We ran r²SCAN with spin–orbit coupling on F4O2Rb2Ru (C2/m, monoclinic) and found that its spin splitting ΔE_VB is 0.00 meV, its spin-splitting parameter α of the valence band is 0.00 eV Å, its magnitude of the conduction-band spin splitting is 0.00 meV and its spin-splitting coefficient α for conduction electrons is 0.00 eV Å.

When ClCu3S3Te (R3m, rhombohedral) is calculated with r²SCAN with spin–orbit coupling, the spin splitting ΔE_VB is 6 meV, the spin-splitting parameter α of the valence band is 0.12 eV Å and the magnitude of the conduction-band spin splitting is 0.00 meV.

When Y2Te3 (R-3m) is calculated with r²SCAN with spin–orbit coupling, the spin splitting ΔE_VB is 0.00 meV, the spin-splitting parameter α of the valence band is 0.00 eV Å, the magnitude of the conduction-band spin splitting is 0.00 meV and the spin-splitting coefficient α for conduction electrons is 0.00 eV Å.

We ran r²SCAN with spin–orbit coupling on Sr2Sn3O8 (C2/m) and found that its spin splitting ΔE_VB is 0.00 meV, its spin-splitting parameter α of the valence band is 0.00 eV Å, its magnitude of the conduction-band spin splitting is 0.00 meV and its spin-splitting coefficient α for conduction electrons is 0.00 eV Å.